Calculated properties

r2SCAN meta-GGA run on Os1 W1 (Pmma) finished: density = 20.73 g/cc, energy above the convex hull of competing phases = 154 meV/atom, cohesive energy (E_coh) = 7.92 eV per atom, DOS(EF) = 0.97 per eV per atom
r2SCAN+rVV10 run on Cs2 Sn1 Te3 (P21/c) finished: density = 4.59 g/cc, energy above the convex hull of competing phases = 12 meV/atom, cohesive energy (E_coh) = 2.96 eV per atom
r2SCAN meta-GGA run on ordered Mg0.5Zn0.5Cu (Fm-3m) finished: density = 6.65 g/cc, energy above the convex hull of competing phases = 69 meV/atom, cohesive energy (E_coh) = 2.84 eV per atom, DOS(EF) = 0.26 per eV per atom
r2SCAN meta-GGA run on Ca1 Dy14 S24 Sn1 (R3) finished: density = 5.29 g/cc
r2SCAN+rVV10 run on As2 Mg2 Sr1 (P-3m1) finished: density = 3.83 g/cc, energy above the convex hull of competing phases = -130 meV/atom, cohesive energy (E_coh) = 3.50 eV per atom
DFT (PBEsol) run on Ca2 N4 Sc3 (R-3m) finished: density = 3.49 g/cc, energy above the convex hull of competing phases = 68 meV/atom, DOS(EF) = 0.08 per eV per atom
r2SCAN meta-GGA run on fresnoite (Ba2TiSi2O8) finished: density = 4.41 g/cc, energy above the convex hull of competing phases = -19 meV/atom, cohesive energy (E_coh) = 6.41 eV per atom [experiment: density = 4.446 g/cm³ (fresnoite, tetragonal, single crystal)]
r2SCAN+rVV10 run on Au2 Pt1 S4 (Fmmm) finished: density = 6.36 g/cc, cohesive energy (E_coh) = 3.76 eV per atom
r2SCAN+rVV10 run on PbPdO2 (Pccm) finished: density = 9.52 g/cc, energy above the convex hull of competing phases = 29 meV/atom, cohesive energy (E_coh) = 4.25 eV per atom
r2SCAN+U run on Cu2 O4 Sc1 (C2/c) finished: density = 5.66 g/cc, energy above the convex hull of competing phases = 33 meV/atom
r2SCAN+U run on Cu2 Hf1 O3 (P63cm) finished: density = 7.25 g/cc, energy above the convex hull of competing phases = 84 meV/atom
r2SCAN meta-GGA run on Al1 Li1 Si3 (Pnma) finished: density = 2.11 g/cc, energy above the convex hull of competing phases = 114 meV/atom, cohesive energy (E_coh) = 3.87 eV per atom, DOS(EF) = 0.08 per eV per atom
r2SCAN+D3 run on LiBe3NOF8 (R3) finished: density = 1.70 g/cc, energy above the convex hull of competing phases = 39 meV/atom
r2SCAN+rVV10 run on Ga1 Rb1 Sn1 Te4 (P4/nbm) finished: density = 4.76 g/cc, energy above the convex hull of competing phases = 14 meV/atom, cohesive energy (E_coh) = 3.03 eV per atom
r2SCAN+rVV10 run on Na2 Pb2 Te3 (R-3m) finished: density = 6.09 g/cc, energy above the convex hull of competing phases = 43 meV/atom, cohesive energy (E_coh) = 2.99 eV per atom
r2SCAN meta-GGA run on Ca3 In1 Rh5 (P-3m1) finished: density = 7.45 g/cc, energy above the convex hull of competing phases = -7 meV/atom, cohesive energy (E_coh) = 4.49 eV per atom, DOS(EF) = 0.56 per eV per atom
optB86b-vdW run on F4 N2 O2 Ru1 (C2/m) finished: density = 3.32 g/cc, energy above the convex hull of competing phases = 219 meV/atom
optB86b-vdW run on GeSe (germanium(II) selenide) (Pmc21), no spin finished: density = 5.28 g/cc [experiment: GeSe (orthorhombic, Pnma): density = 5.529 g/cm³]
r2SCAN meta-GGA run on Mo2N (dimolybdenum nitride) (I41/amd) finished: density = 9.53 g/cc, energy above the convex hull of competing phases = 44 meV/atom, cohesive energy (E_coh) = 5.67 eV per atom, DOS(EF) = 0.68 per eV per atom [experiment: density = 9.3 g/cm³ (β, tetragonal)]
r2SCAN meta-GGA run on orthorhombic thallium mononitrate finished: density = 5.85 g/cc, energy above the convex hull of competing phases = 5 meV/atom, cohesive energy (E_coh) = 3.64 eV per atom [experiment: density = 5.56 g/cm³ (orthorhombic, single crystal)]
r2SCAN+rVV10 run on Ba2Sr2P2O (I4/mmm) finished: density = 4.45 g/cc, energy above the convex hull of competing phases = -52 meV/atom, cohesive energy (E_coh) = 4.45 eV per atom
HSEsol run on Mg1 Te3 (Cmcm) finished: density = 5.34 g/cc, energy above the convex hull of competing phases = 213 meV/atom
rev-vdW-DF2 run on B6 N6 Pb1 Sb2 Te1 (P3) finished: density = 4.60 g/cc, energy above the convex hull of competing phases = 44 meV/atom
r2SCAN meta-GGA run on AlBO3 (P6322) finished: density = 3.53 g/cc, energy above the convex hull of competing phases = 102 meV/atom, cohesive energy (E_coh) = 6.52 eV per atom
DFT-LDA run on Be2 Pd1 (Fd-3m) finished: density = 7.20 g/cc, energy above the convex hull of competing phases = 60 meV/atom, DOS(EF) = 0.46 per eV per atom
r2SCAN+U run on CaV2O6 (calcium metavanadate) (C2/c) finished: density = 2.75 g/cc, energy above the convex hull of competing phases = 9 meV/atom
r2SCAN meta-GGA run on B6 Ir1 Re2 (Cmcm) finished: density = 12.73 g/cc, cohesive energy (E_coh) = 6.93 eV per atom, DOS(EF) = 0.256 per eV per atom
r2SCAN meta-GGA run on Hg1 Tl6 Zr1 (P4mm) finished: density = 11.48 g/cc, energy above the convex hull of competing phases = 60 meV/atom, cohesive energy (E_coh) = 2.33 eV per atom, DOS(EF) = 0.57 per eV per atom
r2SCAN meta-GGA run on ScGa2RhO6 (P21/m) finished: density = 5.59 g/cc, energy above the convex hull of competing phases = 23 meV/atom, cohesive energy (E_coh) = 5.43 eV per atom
r2SCAN meta-GGA run on Cl2 Cu2 S2 Sn1 (R-3m) finished: density = 4.25 g/cc, energy above the convex hull of competing phases = 70 meV/atom, cohesive energy (E_coh) = 3.38 eV per atom, DOS(EF) = 0.30 per eV per atom
r2SCAN meta-GGA run on Ge1 S1 Se1 (I212121) finished: density = 3.87 g/cc, energy above the convex hull of competing phases = 10 meV/atom, cohesive energy (E_coh) = 3.47 eV per atom [experiment: Ge1 S1 Se1 (β): density = 3.6 g/cm³ (phase obtained by shock compression)]
r2SCAN meta-GGA run on WMoI4 (Cmc21) finished: density = 5.72 g/cc, energy above the convex hull of competing phases = -5 meV/atom, cohesive energy (E_coh) = 3.48 eV per atom